formula; space group; system; experimental value; theory; result
trigonal tin(II) bromide (SnBr2); P-3m1, trigonal; -; SnBr2 (Pnma): formation enthalpy = -266.3 kJ/mol (298 K); DFT (r2SCAN); formation enthalpy -0.8 eV atom⁻¹
tetragonal CdCs2GeSe4; I-42m, tetragonal; -; -; hybrid DFT (HSE06); calculated band gap Eg 2.8 eV
B1 magnesium selenide; -; (100)-oriented surface; -; DFT (r2SCAN); E_surf 0.4 J m⁻²
ThTl3; Pm-3m; -; -; DFT (r2SCAN); volume 28 Å³ per atom
orthorhombic CoFe5B2; Pmmm, orthorhombic; -; -; DFT (r2SCAN); "crystal density 7.52 g/cm3; formation energy with respect to competing phases 28 meV per atom; cohesive energy Ec 5.26 eV atom⁻¹; total DOS at the Fermi energy 0.30 per eV per atom"
MgSiO3; Pbca; -; -; DFT (r2SCAN); net magnetic moment μ 0.0 μB per atom
La4Ir2Sn3Ge2; C2/m; -; -; DFT (r2SCAN); volume 26 Å³ per atom
tetragonal Be5Se4S; I-4, tetragonal; -; -; hybrid DFT (HSE06); calculated direct band gap 4.07 eV
orthorhombic TiRb2As2; Ibam, orthorhombic; -; -; DFT (r2SCAN); high-frequency relative permittivity 7.84
HgCd3Se8; R-3; -; -; r2SCAN+rVV10; "shear modulus of elasticity 19 GPa; elastic modulus (E) 50 GPa"
CsNaY3(O2)F9; P-6m2; -; -; the Bethe-Salpeter equation for an X-ray absorption spectrum (on r2SCAN's bands); BSE-calculated cross-section σ at the first peak of the oxygen K-edge NEXAFS spectrum 6.06 Mb
hexagonal SnZnNaSb; P61, hexagonal; -; -; DFT (r2SCAN); "crystal density 5.05 g/cm3; cohesive energy Ec 2.31 eV atom⁻¹"
cubic In4Na16GeTe12; I23, cubic; -; -; Meep, on r2SCAN with the gap of HSE06; "extinction ratio of the wire grid at 248 nm 41.6 dB; wire-grid polarizer transmittance at 248 nm 43 %"
cubic Hf2LiS4; Fd-3m, cubic; -; -; r2SCAN, from the Fermi surface; average unscreened plasma frequency 2.81 eV
tetragonal Si3As4; I-42m, tetragonal; temperature: 300; -; r2SCAN+rVV10; lattice thermal conductivity κL in the c direction at 300 K from the phonon BTE with the r2SCAN functional 19.50 W/(m K)
cubic MoHf; Pm-3m, cubic; -; -; r2SCAN, from the Fermi surface; average unscreened plasma frequency 8.43 eV